1. wurtzite gallium nitride, Mg_Ga-Al_Ga pair, charge 0, spin 1/2, about C1 symmetry, nucleus: Ga with 4 N at 1.90 to 1.96 Å, 1.9 Å from the atom with the most spin: HSE (remark: may not be the lowest state of this charge; not fully relaxed; the cell is far too small for this state; the isotropic part lacks core polarization) principal ⁶⁹Ga hyperfine value (smallest in size) -33.7 MHz, principal ⁶⁹Ga hyperfine value (middle in size) -36.5 MHz, principal ⁶⁹Ga hyperfine value (largest in size) -37.0 MHz